Simulation summary

Compound, System, Method, Remark, ¹⁷O C_Q [MHz]
amorphous 1:1:4 indium-gallium-zinc oxide, "O atom (bonded to 1 In and 3 Zn; 3.36 Å from the defect) at an O vacancy holding one H (charge -1; as H on metal; the missing O was bonded to 4 Zn; nearest metals Zn at 1.9 Å, Zn at 2.1 Å, Zn at 2.1 Å, Zn at 2.8 Å and Zn at 3.0 Å)", LAK on r2SCAN geometries, "such values missed their lab check; a learned potential made the glass; it may ionize in a larger cell; metals trap two of the electrons, and in HSE06 such forms are almost never as stable as charge +1", -2.96